Computed values

According to ωB97M-V/SMD//B3LYP-D4, the aqueous cleavage of the Si-Ge bond of Si(OH)F2-GeH3 (a cluster model of SiGe) by OH⁻ (3 further explicit waters, etchant at 1 mol/L, associative path) (remark: this method missed its lab check; ωB97M-V's barriers for Ge and SiGe are far above those from measured etch rates) has a ΔG‡(25 °C, largest rise from reactants or any earlier minimum) of 49.5 kJ mol⁻¹, a log10 of the per-bond transition state theory rate in s⁻¹ at 25 °C in 1 M etchant of 4.1 and an Eyring log(k_2/M⁻¹ s⁻¹) per bond at 25 °C and infinite dilution of 9.8. According to DLPNO-CCSD(T)/CBS//B3LYP-D4 plus ωB97M-V/SMD solvation, HF attack on a SiF₃-OSi(OH)₃ cluster representing SiO₂ with Si–O bond rupture in aqueous medium (etchant at 1 mol/L, no additional explicit waters, associative path) (remark: this method missed its lab check) has a ΔG‡(25 °C, largest rise from reactants or any earlier minimum) of 115.2 kJ mol⁻¹ and a log10 of the per-bond transition state theory rate in s⁻¹ at 25 °C in 1 M etchant of -7.4. At the PBE0-D3(BJ)/SMD//B3LYP-D4 level, the reaction of the OH⁻ anion with Al(OH)₂(H₂O)–NH₂ (model compound for AlN) that cleaves the Al–N linkage in water (3 extra explicit H2O, [etchant] = 1 M, hydrolysis pathway) (remark: this method missed its lab check; the metal has fewer neighbors than in many solids, so may react far more easily than its film; the metal may hold too few waters; ωB97M-V's barriers on metals are below measured ones) shows a ΔG‡(25 °C, largest rise from reactants or any earlier minimum) of 3.4 kJ mol⁻¹ and a log10 of the per-bond transition state theory rate in s⁻¹ at 25 °C in 1 M etchant of 12.2. At the ωB97M-V/SMD//B3LYP-D4 level, the Ge-Ge oxidation step for SiGe in aqueous H₂O₂ (cluster model: Ge(GeH₃)(SiH₃)(OH)-GeH₃) (with 3 more explicit water molecules and 1 mol dm⁻³ etchant, oxidation in more than one step, not the most favourable route found) (remark: this method missed its lab check; ωB97M-V's barriers for Ge and SiGe are far above those from measured etch rates) shows a ΔG‡(25 °C, largest rise from reactants or any earlier minimum) of 152.4 kJ mol⁻¹. According to LC-ωPBE-D3(BJ)/SMD//B3LYP-D4, HF attack on a SiF₃-OSiH₃ cluster representing SiO₂ with Si–O bond rupture in aqueous medium (with 2 extra explicit water molecules and 1 M etchant, via an associative route) (remark: this method missed its lab check) has a ΔG‡(25 °C, largest rise from reactants or any earlier minimum) of 49.5 kJ mol⁻¹ and a log10 of the per-bond transition state theory rate in s⁻¹ at 25 °C in 1 M etchant of 4.1. According to LC-ωPBE-D3(BJ)/SMD//B3LYP-D4, the aqueous cleavage of the Ge-Ge bond of Ge(GeH₃)₂(OH)-GeH₃ (a cluster model of germanium) by HF with H₃O⁺ (1 mol dm⁻³ preassociated etchant, 3 further water molecules treated explicitly, direct adduct-free route, not the lowest-lying one located) (remark: this method missed its lab check; ωB97M-V's barriers for Ge and SiGe are far above those from measured etch rates) has a ΔG‡(25 °C, largest rise from reactants or any earlier minimum) of 170.7 kJ mol⁻¹. At the PBE0-D3(BJ)/SMD//B3LYP-D4 level, H₃PO₄ attack on a MoO₂(OH)-OMoO₂OH cluster representing MoO₃ with Mo–O bond rupture in aqueous medium (1 further explicit water, 1 mol/L etchant, metal-first pathway (the new group binds the metal first)) (remark: this method missed its lab check; the metal has fewer neighbors than in many solids, so may react far more easily than its film; the metal may hold too few waters; ωB97M-V's barriers on metals are below measured ones; forms with a further bridge, which can be much lower, were left out) shows a ΔG‡(25 °C, largest rise from reactants or any earlier minimum) of 21.0 kJ mol⁻¹ and a log10 of the per-bond transition state theory rate in s⁻¹ at 25 °C in 1 M etchant of 9.1. According to ωB97M-V/SMD//B3LYP-D4, the aqueous oxidation of the Si-Sb bond of SiH2(OH)-SbH2 (a cluster model of antimony-doped silicon) by H2O2 with NH3 (3 extra explicit water molecules, etchant 1 M with components pre-complexed, non-lowest alternative, multi-step oxidation) (remark: this method missed its lab check) has a ΔG‡(25 °C, largest rise from reactants or any earlier minimum) of 56.4 kJ mol⁻¹. According to LC-ωPBE-D3(BJ)/SMD//B3LYP-D4, the aqueous cleavage of the Si-B bond of SiH2(OH)-BH3⁻ (a cluster model of boron-doped silicon) by HF2⁻ with NH4⁺ (3 further explicit waters, etchant at 1 mol/L, its parts already together, direct path with no adduct) (remark: this method missed its lab check) has a ΔG‡(25 °C, largest rise from reactants or any earlier minimum) of 87.5 kJ mol⁻¹ and a log10 k (Eyring, per bond, k in s⁻¹, 25 °C, 1 M preassociated etchant) of -2.5. At the ωB97M-V/C-PCM//B3LYP-D4 level, the aqueous H₂O₂ + HCl oxidation of the Si–H bond of SiH–H on the edge of a Si₁₀ cage (H-capped cluster model of Si(100)) (3 extra waters included explicitly, relative to the preassociated etchant at 1 M, single-step oxidation path) (remark: this method missed its lab check; probably too high, as this functional overestimates saddles with a long O-O bond) shows a ΔG‡(25 °C, largest rise from reactants or any earlier minimum) of 141.9 kJ mol⁻¹ and a log10 k (Eyring, per bond, k in s⁻¹, 25 °C, 1 M preassociated etchant) of -12.1. At the ωB97M-V/C-PCM//B3LYP-D4 level, the acidic hydrolysis of Ge(OH)₃-OSiH₃ (model cluster for the oxide of SiGe) at its Ge–O bond using H₃O⁺ in aqueous medium (etchant at 1 mol/L, no additional explicit waters, associative path) (remark: this method missed its lab check; with so few waters the barrier may be far off) shows a ΔG‡(25 °C, largest rise from reactants or any earlier minimum) of 46.7 kJ mol⁻¹ and a log10 of the per-bond transition state theory rate in s⁻¹ at 25 °C in 1 M etchant of 4.6. At the PBE0-D3(BJ)/SMD//B3LYP-D4 level, the aqueous cleavage of the Si-N bond of SiF3-NHCH3 (a cluster model of SiCN) by water (helped by H3PO4) (3 further explicit waters, etchant at 1 mol/L, associative path) (remark: this method missed its lab check; ωB97M-V's Si-N barriers are far below those from measured etch rates) shows a ΔG‡(25 °C, largest rise from reactants or any earlier minimum) of 54.4 kJ mol⁻¹ and a log10 of the per-bond transition state theory rate in s⁻¹ at 25 °C in 1 M etchant of 3.3. According to DLPNO-CCSD(T)/CBS//B3LYP-D4 plus ωB97M-V/SMD solvation, Si-N bond scission by aqueous HF in Si(NH₂)₃-NH₂ (a model cluster for Si3N4) (with 4 extra explicit water molecules and 1 M etchant, via an associative route) (remark: this method missed its lab check; ωB97M-V's Si-N barriers are far below those from measured etch rates) has a ΔG‡(25 °C, largest rise from reactants or any earlier minimum) of 18.5 kJ mol⁻¹ and a log10 of the per-bond transition state theory rate in s⁻¹ at 25 °C in 1 M etchant of 9.6. At the LC-ωPBE-D3(BJ)/SMD//B3LYP-D4 level, aqueous Zr–N bond cleavage by H₂O₂ (O–O bond intact) in the ZrF₃-NHZr(OH)₃ cluster model of an oxidized zirconium nitride surface (3 additional explicit water molecules, 1 M etchant, pathway in which the metal first binds the incoming group) (remark: this method missed its lab check; the metal has fewer neighbors than in many solids, so may react far more easily than its film; the metal may hold too few waters; ωB97M-V's barriers on metals are below measured ones; forms with a further bridge, which can be much lower, were left out) shows a ΔG‡(25 °C, largest rise from reactants or any earlier minimum) of 68.6 kJ mol⁻¹ and a log10 of the per-bond transition state theory rate in s⁻¹ at 25 °C in 1 M etchant of 0.8. According to PBE0-D3(BJ)/SMD//B3LYP-D4, HF attack on an Y(OH)F(H₂O)-OY(OH)₂(H₂O) cluster representing Y₂O₃ with Y–O bond rupture in aqueous medium (3 additional explicit water molecules, 1 M etchant, pathway in which the metal first binds the incoming group) (remark: this method missed its lab check; the metal has fewer neighbors than in many solids, so may react far more easily than its film; the metal may hold too few waters; ωB97M-V's barriers on metals are below measured ones; forms with a further bridge, which can be much lower, were left out) has a ΔG‡(25 °C, largest rise from reactants or any earlier minimum) of 24.4 kJ mol⁻¹ and a log10 of the per-bond transition state theory rate in s⁻¹ at 25 °C in 1 M etchant of 8.5. At the PBE0-D3(BJ)/SMD//B3LYP-D4 level, aqueous-phase oxidation of the Si-Si bond of SiF₃-Si(SiH₃)(GeH₃)₂ (SiGe cluster model) by PAA (stepwise oxidation mechanism, 3 additional explicit waters, etchant concentration 1 mol/L) (remark: this method missed its lab check) shows a ΔG‡(25 °C, largest rise from reactants or any earlier minimum) of 39.4 kJ mol⁻¹ and a log10 of the per-bond transition state theory rate in s⁻¹ at 25 °C in 1 M etchant of 5.9.